DFT-r2SCAN run on CeNi4Zn (P-6m2) finished: ΔHf = -0.30 eV/atom